Calculations on CoRh$_3$ (Cmmm) with vdW-DF-C09 (remark: doubtful: it includes the strain energy of another functional's geometry) yield a formation energy of 0.27 eV atom⁻¹.

With DFT (PBE), we obtain for AuLi2F3 (I4/mmm) a formation energy of -1.87 eV atom⁻¹.

Calculations on WMoTe4 (P-6m2) with r2SCAN+D3(BJ)-ATM yield a formation energy of -0.20 eV atom⁻¹.

Calculations on BST 50/50 (P4mm) with DFT (PBE) (remark: doubtful: it includes the strain energy of another functional's geometry) yield a formation energy of -3.08 eV atom⁻¹.

With revTPSS, we obtain for tungsten triselenide (P$\bar{1}$) a formation energy of -0.02 eV atom⁻¹.

Calculations on HfO$_6$SnSr$_2$ (P4/mmm) with DFT (PBEsol) yield a formation energy of -2.90 eV atom⁻¹.

Calculations on CNTi$_2$ (Pmm2) with AM05 (remark: doubtful: it includes the strain energy of another functional's geometry) yield a formation energy of -1.38 eV atom⁻¹.

Calculations on hexagonal trisodium antimonide (P6$_3$/mmc) with DFT (PBE) yield a formation energy of -0.44 eV atom⁻¹. Experiment gives Na3Sb (P63/mmc) a formation enthalpy of -197.6 kJ/mol.

Calculations on cubic barium metastannate (Pm$\bar{3}$m) with DFT (PBEsol) yield a formation energy of -2.34 eV atom⁻¹.

With DFT (PBEsol), we obtain for SSe$_4$Sn$_3$Te (Cm) a formation energy of -0.31 eV atom⁻¹.

With PET-OMAD-S (machine-learned potential), we obtain for MgScSe2I (I-4m2) a formation energy of -1.22 eV atom⁻¹.

With DFT (PBE), we obtain for Hg$_2$Pb$_2$SSe$_3$ (Pm) a formation energy of -0.34 eV atom⁻¹.

With PET-OMat-S (machine-learned potential), we obtain for Fe$_6$NiPd (P4/mmm) (remark: doubtful: it relaxed to a cell whose proportions differ from the given one's by over 8%) a formation energy of 0.05 eV atom⁻¹.

With DFT (r2SCAN), we obtain for SnHf6Ge7 (C2/m) (remark: doubtful: it includes the strain energy of another functional's geometry) a formation energy of -0.27 eV atom⁻¹.

Calculations on AsGa$_2$P$_2$SbTl$_2$ (Pmm2) with DFT (PBE) yield a formation energy of -0.02 eV atom⁻¹.

Calculations on FeMn$_2$Pt (F$\bar{4}$3m) with MACE-MPA-0 (machine-learned potential) yield a formation energy of -0.06 eV atom⁻¹.